Calculated properties

compound  symmetry  system  functional  remark  result  measured
BaZn2P2  I4/mmm  (100) surface, 5.9 Å film  r²SCAN  -  electron affinity (EA) 3.54 eV  -
BiSc3Se2Te4  -  2D form  MACE-MPA-0 (machine-learned potential)  -  enthalpy of formation -1.10 eV atom⁻¹  -
(010)-oriented CoMnP2 surface  Pmn21, No. 31  5.1 Å thick film  GGA-PBEsol  doubtful  surface energy σ 3.08 J m⁻²  -
GaAl3AsSb3  R3m  -  GGA-PBE  -  elastic tensor component C44 27.30 GPa; Hill-averaged Poisson ratio 0.252; empirical-model Hv 4.603 GPa; polycrystalline longitudinal elastic wave velocity v_l 4.620 km/s; v_t (polycrystal) 2.660 km/s; Debye temperature from elastic constants 288.0 K  -
W4S7Se  P3m1  Ta substituting for W (site 1 of 4), 1 in 16  PBE+D3(BJ)  -  lattice constant a 3.182 Å; cell parameter along the c axis 24.27 Å; average of the 6 shortest interatomic distances from the doping site 2.434 Å; volumetric strain based on volume per atom 0.131 %  -
(001)-oriented rock-salt BrNa surface  -  15.1 Å thick film  PET-OMat-S (machine-learned potential)  -  surface energy σ 0.11 J m⁻²  surface energy 0.178 J/m² ((001) face, extrapolated to 0 K, cleavage or contact angle)
ordered In0.75Ga0.25Te0.5Se0.5  Cm, No. 8  2D form, 2L  PBE+D3(BJ)  doubtful  valence band maximum below the vacuum level 5.17 eV  -
(110)-oriented Ni3Pd surface  Pmmm, No. 47  8.3 Å thick film  r²SCAN  -  density of states within about 0.2 eV of the Fermi energy 1.092 states/eV per atom; degree of spin polarisation around E_F -74.88 %; largest atomic spin magnetic moment 0.940 μ_B  -
ordered Al0.5Ga0.5N  Cm, No. 8  neutral gallium vacancy defect, -1% biaxial strain in the (11-20) plane, 32-atom supercell  GGA-PBEsol  -  average outward breathing displacement of the defect's nearest neighbours 0.123 Å; maximum host-atom displacement 0.146 Å  -
(010)-oriented Al3AsP2 surface  Imm2, No. 44  17.6 Å thick film  GGA-PBEsol  -  electron affinity (EA) 4.62 eV  -
IrCoSi2  P21  (100) surface, 9.1 Å film  GGA-PBEsol  -  surface energy σ 2.54 J m⁻²  -
ordered In0.75Ga0.25P  Cm, No. 8  neutral indium vacancy defect (site 1 of 3), calculated in a cell of 32 atoms  r²SCAN  -  average outward breathing displacement of the defect's nearest neighbours -0.068 Å; maximum host-atom displacement 0.408 Å  -
CdO3Sb  -  2D form  GGA-PBEsol  -  highest phonon frequency at q = 0 for the cell used in the calculation 645.7 cm-1  -
tetradymite-type Sb2SeTe2  R-3m  sheet, 3 layers  PBE+D3(BJ)  -  cleaving energy 0.46 J m⁻²  -
HfS6Sn2  R-3, No. 148  -  PET-OMat-S+D3(BJ) (machine-learned potential)  -  frequency of the lowest Γ-point optical mode (negative values denote imaginary frequencies) 38.77 cm-1  -
As4HfMg2Si  I-4, No. 82  aluminum replacing silicon, site fraction 1/4  GGA-PBEsol  -  lattice constant a 5.895 Å; cell parameter along the c axis 11.75 Å; average of the 4 shortest interatomic distances from the doping site 2.455 Å; volumetric strain based on volume per atom 0.650 %  -
(110)-oriented NaCl-type ILi surface  -  4.3 Å thick film  GGA-PBE  -  calculated lowest direct band-gap energy E_dir 3.933 eV  bulk ILi (NaCl structure, Fm-3m): band gap 6.1 eV
LuN2Ti  P4/mmm, No. 123  -  MACE-MPA-0 (machine-learned potential)  -  elastic tensor component C44 156.6 GPa; Hill-averaged Poisson ratio 0.222; polycrystalline longitudinal elastic wave velocity v_l 6.994 km/s; v_t (polycrystal) 4.180 km/s; Debye temperature from elastic constants 610.9 K  -
CdI2-type Se2Sn  -  2D form, 4L  PBE+D3(BJ)  -  hole conductivity effective mass (directional harmonic mean) 1.118 m_e  -
ordered AgCl0.5Br0.5  P3m1, No. 156  zinc replacing silver (next to 1 Br and 3 Cl), site fraction 1/18  PET-OMat-S (machine-learned potential)  -  substitution energy E_sub -0.31 eV  -
α-AlCaF5  -  germanium replacing aluminum, site fraction 1/4  GGA-PBE  -  substitution energy E_sub 6.31 eV  -
(11-20)-oriented CoFeNi surface  P3m1, No. 156  6.1 Å thick film  GGA-PBE  -  work function 4.35 eV  -
Al8Co4NiPt2Ti  Imm2, No. 44  -  GGA-PBE  -  density ρ 7.495 g/cc; average nearest-neighbor distance 2.496 Å; lattice constant a 6.561 Å; lattice constant b 7.975 Å; cell parameter along the c axis 8.031 Å; average bond length from Ni to its 14 closest atoms 2.744 Å  -
ordered Hf0.5Zr0.5SeTe  Pm, No. 6  2D form, 2L  PBE+D3(BJ)  doubtful: the k-mesh, or the interpolation on it, may be too coarse  density of states within about 0.2 eV of the Fermi energy 0.201 states/eV per atom  -